First-principles data

BiSe<sub>2</sub> (space group C2/m, monoclinic) by HSE06 with spin–orbit coupling => intrinsic thermopower along the most conductive direction at 300 K -218 μV K⁻¹, intrinsic thermopower along the most conductive direction at 600 K -70 μV K⁻¹, intrinsic thermopower along the most conductive direction at 900 K -8 μV K⁻¹, intrinsic thermopower along the second most conductive direction at 300 K -506 μV K⁻¹, intrinsic thermopower along the second most conductive direction at 600 K -267 μV K⁻¹, intrinsic thermopower along the second most conductive direction at 900 K -202 μV K⁻¹
BaO<sub>3</sub>PdSr (space group C2/m, monoclinic) by r²SCAN => c<sub>V</sub>(298 K) 0.344 J/g·K